HSE06 run on Nb on Hf's site near the interface of amorphous HfO2 on amorphous SiO2, 0.2 Å into the amorphous HfO2 from interface 2, at a site bonded to 7 O (remark: one site in one model; this method missed its lab check) finished: Fermi-contact term A_iso for Nb-93, atom of highest spin density, q = -4 = -110.2 MHz